Calculated properties

hydroxylated rutile SnO₂(110), with 4.7 terminal OH and 4.7 bridging OH per nm², reaction C3H9OSi* + H* → C3H10OSi at a full inhibitor layer of (dimethylamino)trimethylsilane (bound by SiMe3(NMe2) + H* → SiC3H9* + C2H7N; 2.3 per nm²), 1.29 nm² cell by r²SCAN+rVV10 (remark: this method missed its lab check on layers' densities and losses; sensitive to the slab's thickness) => reaction energy (to the adsorbed products) 0.34 eV, reaction energy (to the separated products) 2.50 eV, desorption energy of the gaseous product 2.16 eV
Cu (111), bare, reaction [C6H5N]H* + Al(iBu)3 → [C6H5N]Al(iBu)2* + isobutane (Al(iBu)3 = triisobutylaluminium) at a full inhibitor layer of aniline (bound by aniline → C6H6N* + ½ H2; 5.4 per nm²), less one molecule per cell,, 1.48 nm² cell, gas at 10 Pa by transition-state theory on rev-vdW-DF2//r²SCAN+rVV10 (remark: not checked against measurements; a lower path may exist; from a constrained structure, not a true saddle; the final products' energy is unknown; with estimated vibrations) => log10 of the net rate per site in s⁻¹, ignoring competing reactions (150 °C) -35.1, log10 of the net rate per site in s⁻¹, ignoring competing reactions (250 °C) -28.8, log10 of the net rate per site in s⁻¹, ignoring competing reactions (350 °C) -24.5
a-WO₃ with 4.1 OH/nm² (W native oxide model), reaction C4H10O3P* + H* → C4H10 + HO3P* at a full inhibitor layer of butylphosphonic acid (bound by BuPO3H2 + OH* → PC4H10O3* + H2O; 1.4 per nm²), 1.46 nm² cell by HSE06-D3(BJ)//r²SCAN+rVV10 (remark: r2SCAN+rVV10 missed its lab check on layers' densities and losses; one patch of a glass that a learned potential made; other bonds change too) => reaction energy (to the adsorbed products) 0.73 eV, reaction energy (to the separated products) 1.18 eV, desorption energy of the gaseous product 0.45 eV
clean TiN(100), bis(ethylcyclopentadienyl)ruthenium adsorbed on a full inhibitor layer of p-toluidine (bound by toluidine → C7H8N* + ½ H2; 5.6 per nm²), 1.78 nm² cell by transition-state theory on r²SCAN+rVV10 (remark: not checked against measurements; with estimated vibrations) => log10 of the rate constant of molecular desorption in s⁻¹ (150 °C) 12.8
clean TiC(100), reaction RuCp2 → C10H9Ru* + H* (by C-H scission; RuCp2 = bis(cyclopentadienyl)ruthenium), 1.21 nm² cell, gas at 10 Pa by transition-state theory on r²SCAN+rVV10 (remark: this method missed its lab check on sticking probabilities) => Arrhenius activation energy of the reaction from the adsorbed state (250 °C) 0.83 eV, log10 of the prefactor of the reaction from the adsorbed state in s⁻¹ (250 °C) 12.2, log10 of the rate constant of the reaction from the adsorbed state in s⁻¹ (250 °C) 4.2, log10 of the reverse rate constant in s⁻¹ (250 °C) -3.1, log10 of the forward rate per site in s⁻¹, ignoring the reverse reaction (250 °C) -2.0
amorphous HfO2 with 6.7 OH per nm², reaction O-H* + Hf(OiPr)4 → O-Hf(OiPr)3* + iPrOH (Hf(OiPr)4 = tetraisopropoxohafnium) at a full inhibitor layer of bis(dimethylamino)dimethylsilane (bound by SiMe2(NMe2)2 + H* → SiC4H12N* + C2H7N; 1.7 per nm²), less one molecule per cell,, 1.19 nm² cell, gas at 10 Pa by transition-state theory on optB88-vdW//r²SCAN+rVV10 (remark: not checked against measurements; crowded by its periodic images; one patch of a glass that a learned potential made; with estimated vibrations) => Arrhenius activation energy of the reaction from the adsorbed state (250 °C) 0.32 eV, log10 of the rate constant of the reaction from the adsorbed state in s⁻¹ (250 °C) 10.0
a-Al₂O₃ (7.2 OH/nm²), reaction O-[C6H12BO2]* + MoO2Cl2 → O-MoOCl2(O[C6H12BO2])* at a full inhibitor layer of pinacolborane (bound by HBpin + H* → BC6H12O2* + H2; 2.7 per nm²), less one molecule per cell,, 1.11 nm² cell, gas at 10 Pa by transition-state theory on rev-vdW-DF2//r²SCAN+rVV10 (remark: not checked against measurements; one patch of a glass that a learned potential made; the slab has a lower form; with estimated vibrations) => log10 of the rate constant of the reaction from the adsorbed state in s⁻¹ (400 °C) -1.8
a-SiO₂ surface covered with fluorine at 4.1 atoms/nm², reaction Ru(PhEt)(Et-chd) → Ru(PhEt)* + Et-chd (Ru(PhEt)(Et-chd) = (1-ethyl-1,4-cyclohexadiene)(ethylbenzene)ruthenium), 1.45 nm² cell by HSE06-D3(BJ)//r²SCAN+rVV10 (remark: r2SCAN+rVV10 missed its lab check on barriers; a higher saddle may lie on the way; a lower path may exist; a structure isn't fully relaxed; an unconfirmed saddle; crowded by its periodic images; one patch of a glass that a learned potential made; the slab has a lower form) => activation barrier (from the adsorbed state) 2.01 eV